First-principles data

Nb vacancy on Si-terminated C40 NbSi2(10-11), ideal cut
functional: DFT-PBEsol
remark: the same calculation in r2SCAN missed its lab check on pure metals' adatoms; its lowest form is Si vacancy plus Nb vacancy plus Si adatom; a lower path may exist; may depend on the cell's size; may not be converged with the cell's size; uses lower magnetic states in which it wasn't relaxed; another, rearranged cut of this plane is lower; this ideal face wouldn't be stable in equilibrium
migration barrier (along [010]): 4.10 eV
activation energy of diffusion, formation plus migration (along [010], stoichiometric crystal at 300 °C): 4.31 eV
migration barrier counted from the lowest metastable state on its path (along [010]): 2.87 eV
saddle-point energy relative to the unreconstructed defect (along [010]): 3.25 eV

CaSi (space group Cmcm), Si vacancy
functional: DFT-r2SCAN
remark: this method missed its lab check on diffusion in compounds; uses lower magnetic states in which it wasn't relaxed
migration barrier (along c): 0.68 eV
activation energy of diffusion, formation plus migration (along c, stoichiometric crystal at 300 °C): 2.09 eV

ZrN (space group Fm-3m), Si migration by the vacancy mechanism, on Zr's site, paired with a vacancy of Zr
functional: PBEsol on r2SCAN geometries
remark: not checked against measurements; activation energies built on it missed their lab check
migration barrier (in all three dimensions): 4.14 eV
top of the highest hop in which the guest moves (above the lowest guest-vacancy pair): 1.30 eV

diffusion of the B interstitial or interstitialcy along the Σ5 (210)[001] symmetric tilt grain boundary in diamond-cubic Si, charge 0
functional: DFT-r2SCAN
remark: not checked against measurements
migration barrier (along [001]): 1.06 eV
migration barrier (along [1-20]): 1.09 eV
migration barrier in the easiest direction minus the bulk's: 0.79 eV
migration barrier in the easiest direction minus the bulk's, plus the segregation energy: -0.38 eV

the Si vacancy on Si-terminated CrB-type ScSi(110), ideal cut, lowest-energy termination
functional: DFT-PBEsol
remark: the same calculation in r2SCAN missed its lab check on pure metals' adatoms; a lower path may exist; this ideal face wouldn't be stable in equilibrium
migration barrier (across [001]): 1.87 eV
activation energy of diffusion, formation plus migration (across [001], stoichiometric crystal at 300 °C): 2.22 eV

MoP (space group P-6m2), Co migration by the vacancy mechanism, on P's site, paired with a vacancy of P
functional: PBEsol on r2SCAN geometries
remark: not checked against measurements; an upper bound; activation energies built on it missed their lab check
migration barrier (within the (001) plane): 1.79 eV
upper bound on the migration barrier (in all three dimensions): 3.18 eV
top of the highest hop in which the guest moves (above the lowest guest-vacancy pair): 0.62 eV

rutile SnO<sub>2</sub>, Cu<sub>i</sub> migration, path: the lowest for long-range travel along one line, charge +2
functional: DFT-HSE06
remark: not checked against measurements
migration barrier: 0.29 eV
migration volume (positive if pressure raises the barrier): 0.9 Å³

TiAlN<sub>2</sub> (space group I4<sub>1</sub>/amd), diffusion of the Mn<sub>N</sub>-V<sub>N</sub> complex, an ordered alloy
functional: optB86b-vdW on r2SCAN geometries
remark: not checked against measurements; a lower path may be missing; activation energies built on it missed their lab check
migration barrier (in all three dimensions): 3.09 eV
top of the highest hop in which the guest moves (above the lowest guest-vacancy pair): 3.09 eV

rock-salt TiN (space group Fm-3m), diffusion of the Pt<sub>Ti</sub>-V<sub>Ti</sub> complex, path: the lowest for long-range travel
functional: DFT-r2SCAN
remark: not checked against measurements
migration barrier: 3.70 eV
migration volume (positive if pressure raises the barrier): 6.3 Å³
slope of the migration barrier with tensile biaxial strain in the (001) plane (minimum over orientations): -291 meV/%
slope of the migration barrier with tensile biaxial strain in the (001) plane (maximum over orientations): -128 meV/%
slope of the migration barrier with tensile strain under uniaxial stress along [100] (minimum over orientations): -119 meV/%
slope of the migration barrier with tensile strain under uniaxial stress along [100] (maximum over orientations): 14 meV/%

Ta<sub>2</sub>N (space group P-31m), cobalt diffusing by the vacancy mechanism, on Ta's site, paired with a vacancy of Ta
functional: PBEsol on r2SCAN geometries
remark: not checked against measurements; a lower path may be missing; activation energies built on it missed their lab check
migration barrier (within the (001) plane): 3.18 eV
upper bound on the migration barrier (in all three dimensions): 3.25 eV
top of the highest hop in which the guest moves (above the lowest guest-vacancy pair): 1.96 eV

hcp Ru, diffusion of the Al<sub>Ru</sub>-V<sub>Ru</sub> complex, path: the lowest for long-range travel
functional: RPBE
migration barrier: 1.96 eV

hexagonal close-packed Ti, O<sub>i</sub> migration, path: the lowest for long-range travel
functional: DFT-r2SCAN
migration barrier: 2.25 eV